DFT results

## gas-phase reaction Zn(C₂H₅)₂ + HCl → Zn(C₂H₅)Cl + C₂H₆
transition-state theory with Eckart tunneling on ωB97M-V//ωB97X-D3(BJ) results
remark: this method missed its lab check on rates
high-pressure-limit log₁₀(reaction efficiency per collision) at 100 °C: -7.3
high-pressure-limit log₁₀(reaction efficiency per collision) at 200 °C: -6.6
high-pressure-limit log₁₀(reaction efficiency per collision) at 300 °C: -6.2
high-pressure-limit log₁₀(reaction efficiency per collision) at 400 °C: -5.8

## Si, Ti in an interstitial position, charge +2, spin 1, about C3v symmetry, nucleus: Ti with 10 Si at 2.48 to 2.81 Å, part of the defect and with the most spin
DD-PBE0 on HSE06 geometries results
remark: transition-metal guests' couplings missed their lab check; the orbital term is left out, and may be large
⁴⁷Ti anisotropic hyperfine coupling b (A∥ = a + 2b): 2.12 MHz

## CH3CO adsorbed on Si-terminated IrSi(011) (axes b < a < c)
rev-vdW-DF2 results
sum of net atomic Bader charges over the adsorbate: -0.57 e
ΔΦ upon adsorption (1 adsorbate per 1.57 nm²): -0.27 eV
highest-frequency harmonic mode of the adsorbate: 3057 cm^-1

## Hf₀.₅Zr₀.₅O₂ (polar orthorhombic Pca2₁) doped with Sc on 6.25% of the cation sublattice and charge-balanced by vacancies on 1.56% of O sites, stress-free, one quasi-random Hf15Zr15Sc2O63 cell, uniform polarization reversal with oxygen crossing the cation planes, through Pbcm
r2SCAN+rVV10 results
remark: this method missed its lab check; real films switch at far lower fields
intrinsic coercive field for forward switching, from the steepest slope of the energy path: 17.0 MV/cm
intrinsic coercive field from the maximum slope of the switching path, backward: 16.3 MV/cm

## gas-phase reaction SnFI⁻ → SnI⁻ + F
ωB97M-V//ωB97X-D3(BJ) results
remark: not checked against measurements
D(0 K): 5.03 eV

## amorphous oxide of Ga and Zn in the atomic ratio 2:1, O atom (bonded to 3 Ga; 3.30 Å from the defect) at an O vacancy holding two H (charge +2; as one H on metal and a hydroxyl; the missing O was bonded to 3 Ga; nearest metals Ga at 1.6 Å, Ga at 2.0 Å, Ga at 2.3 Å, Zn at 3.1 Å and Ga at 3.2 Å)
LAK on r2SCAN geometries results
remark: such values missed their lab check; a learned potential made the glass
¹⁷O C_Q: 4.19 MHz

## isolated neutral Cd–Hf diatomic system, lowest electronic state found, relative to the separate atoms
scalar-relativistic CCSD(T) results
remark: not checked against measurements; lacks spin-orbit coupling, which matters here
interaction energy at a separation of 1.1 Å: 161.2 eV
interaction energy at a separation of 1.2 Å: 105.3 eV
interaction energy at a separation of 1.3 Å: 69.75 eV
interaction energy at a separation of 1.4 Å: 46.75 eV
interaction energy at a separation of 1.5 Å: 31.74 eV
interaction energy at a separation of 1.6 Å: 21.84 eV

## Rh_2 cluster adsorbed on Al(111), lowest form found, including any reaction with the surface
RPBE results
remark: the same calculation in r2SCAN+rVV10 missed its lab check; it reacts with the surface, and a lower structure may well be missing
Eb/n relative to isolated adatoms (positive = attractive): 0.05 eV
formation energy per atom relative to the bulk metal: -0.26 eV
Eb/n relative to isolated gas-phase atoms (positive = bound): 5.25 eV

## isolated neutral Si–Y diatomic system, lowest electronic state found, classical scattering by the repulsive part of the potential, by centre-of-mass energy
scalar-relativistic MP2 results
remark: not checked against measurements; less sure, as one determinant describes the pair poorly
momentum-transport cross section for collisions at 100 eV: 3.94 Å²
momentum-transport cross section for collisions at 300 eV: 2.27 Å²
momentum-transport cross section for collisions at 1000 eV: 1.07 Å²
momentum-transport cross section for collisions at 3000 eV: 0.506 Å²

## F-loss channel forming ZrF₂Cl⁻ in DEA to gaseous ZrF₃Cl
CCSD(T)//ωB97X-D3(BJ) results
remark: not checked against measurements
thermochemical threshold Eth(0 K): 5.42 eV

## uncovered Cu(111) compared with a SiOCH surrogate, methylated amorphous SiO₂ carrying 2.8 Si-bound CH₃ and 1.4 OH per nm², initial uptake of bis(ethylcyclopentadienyl)ruthenium after the inhibitor pyridine (100 Pa; a full layer wherever it stays), precursor at 10 Pa
transition-state theory on r2SCAN+rVV10 (no better than guessing on published processes) results
remark: this method missed its lab check on sticking probabilities; first steps on ideal surfaces, not a film's selectivity; one patch of a glass that a learned potential made; the limits are for a further step that takes 1 s or no time; the slab may have a lower form; this approach missed its lab check on selectivity; uptake on Cu(111) is rough; uptake on SiOCH may be too high
lower limit of log10 of the uptake-rate ratio Cu(111)/SiOCH at 150 °C: -7.5
log10(uptake rate on Cu(111) / uptake rate on SiOCH) at 150 °C, upper limit: -3.5

## GaAs, As-on-Ga antisite defect, charge +1, spin 1/2, about Td symmetry, nucleus: Ga with 4 As at 2.45 to 2.46 Å, 4.63 Å from the atom with the most spin, mean of 12 alike
HSE06 results
Voronoi atomic spin population ρ: 0.000 electrons

## gas-phase reaction SeH(SH)⁻ → Se(SH)⁻ + H
ωB97M-V//ωB97X-D3(BJ) results
remark: not checked against measurements
D(0 K): 1.80 eV

## CH₃CNCH₂(a) → CH₃CNCH(a) + H(a) on IrAl(110)-Al/Ir
optB88-vdW//rev-vdW-DF2 results
remark: the same calculation in rev-vdW-DF2 missed its lab check
ETS − EIS, with the adsorbed reactant as initial state: 0.56 eV

## ZrO₂ (polar orthorhombic Pca2₁) doped with Gd on 12.5% of the cation sublattice and charge-balanced by vacancies on 3.12% of O sites, stress-free, one quasi-random Zr28Gd4O62 cell
r²SCAN results
remark: not checked against measurements; a more distorted form of the stress-free polar phase is lower
lattice constant a: 5.309 Å
b-axis lattice constant: 5.122 Å
c: 5.179 Å

## amorphous oxide of In and Zn in the atomic ratio 1:1, Zn atom (neighbours O at 1.89, 1.90, 1.98 and 2.37 Å; nearest metal Zn at 2.81 Å; 2.37 Å from the defect) at interstitial H (charge +1; as a hydroxyl; nearest metals Zn at 2.4 Å, Zn at 2.6 Å, In at 2.6 Å, In at 2.8 Å and In at 3.0 Å)
HSE06 ΔSCF on r2SCAN geometries results
remark: not checked against measurements; a learned potential made the glass; without the cell's charged background, about 0.2 eV higher per unit of positive charge
core-electron binding energy shift ΔCEBE of Zn 2p from the Zn mean in the defect-free film: 0.54 eV

## gas-phase ion-pair dissociation e⁻ + HfF₄(C₂H₄) → HfF₃(C₂H₄)⁺ + F⁻ + e⁻
B2GP-PLYP-D3(BJ)//ωB97X-D3(BJ) results
remark: not checked against measurements
thermochemical threshold Eth(0 K): 9.86 eV

## OH- and NH-terminated β-Si₃N₄(0001) (6.0 OH/nm², 6.0 NH/nm²), reaction O-[C4H12NSi]* + Hf(NMe2)4 → O-Hf(NMe2)3* + [C4H12NSi]NMe2 (Hf(NMe2)4 = tetrakis(dimethylamido)hafnium) at a full inhibitor layer of bis(dimethylamino)dimethylsilane (bound by SiMe2(NMe2)2 + H* → SiC4H12N* + C2H7N; 2.0 per nm²), less one molecule per cell,, 1.50 nm² cell, gas at 10 Pa
transition-state theory on r2SCAN+rVV10 results
remark: not checked against measurements; a structure isn't fully relaxed; an upper limit; from a constrained structure, not a true saddle; the final products' energy is unknown; the slab has a lower form; the true top may be higher; with estimated vibrations
lg(r_net / s⁻¹) per site, competing pathways excluded, T = 150 °C: -13.6
lg(r_net / s⁻¹) per site, competing pathways excluded, T = 250 °C: -11.8
lg(r_net / s⁻¹) per site, competing pathways excluded, T = 350 °C: -10.6

## Cl/Ir(110) (fcc) with one Cl adatom per cell, 125 Å² surface cell
r²SCAN results
mean Ir-Cl bond length at the interface with the substrate, added-atom bonds only: 2.38 Å

## one ruthenium atom on a suspended hexagonal BN single layer containing a double vacancy
HSE06+rVV10 on r2SCAN+rVV10 geometries results
remark: the same calculation in r2SCAN+rVV10 missed its lab check
maximum binding energy over all sites, relative to the free atom (positive = bound): 8.15 eV
most favourable site energy, adatom on the perfect sheet taken as zero: -7.34 eV

## the reaction CH2N* → HCN* + H* on Si-terminated NbSi2(10-12)
rev-vdW-DF2 results
breaking C-H bond distance at the TS: 1.58 Å
transition-state imaginary-mode wavenumber with immobile slab atoms, sign dropped: 745 cm^-1
Q_ads^TS (Bader, net): -1.79 e
ZPE correction to the forward barrier: -0.16 eV

## Co(0001) with 4.8×10¹⁴ cm⁻² I adsorbed on the terrace, etch step *CoI + *I → CoI2(g) (the Co is an adatom, and takes I from the terrace), 0.84 nm² cell
r2SCAN+rVV10 results
remark: not checked against measurements; another form of the site takes a further ligand with no barrier; other bonds change too; the open-shell product is less sure
max_(i<j) (Ej − Ei) along the reaction path, including desorption: 3.09 eV

## (110) slab in vacuum with 5 cation layers cleaved from bulk α-PbO₂-type TiO₂ (space group Pbcn), indexed on a 4.5 × 5.5 × 4.9 Å cell, bare
one-shot HSE06 on r2SCAN+rVV10 orbitals and geometries results
remark: not checked against measurements; these methods wrongly put other TiO2 phases below rutile
relative energy with respect to the bulk rutile phase (P42/mnm): 211.6 meV per cation
energy of the parent bulk crystal relative to bulk rutile (P42/mnm): -8.7 meV per cation

## amorphous InGaZnO4 of low density (5.53 g/cm³), In atom (neighbours O at 2.10, 2.11, 2.17 and 2.24 Å; nearest metal Ga at 2.99 Å; 1.77 Å from the defect) with the most spin in its sphere at an O vacancy (charge +1; the missing O was bonded to 3 In and 1 Ga; nearest metals In at 1.8 Å, Ga at 2.0 Å, In at 2.5 Å, In at 2.6 Å and Zn at 3.2 Å)
r²SCAN results
remark: a learned potential made the glass; this form is never the stable one in HSE06
s-projected atomic spin population (PAW sphere): 0.060 electrons
α minus β p-electron population in the atom's PAW sphere: 0.064 electrons
on-site d spin population (PAW sphere): 0.013 electrons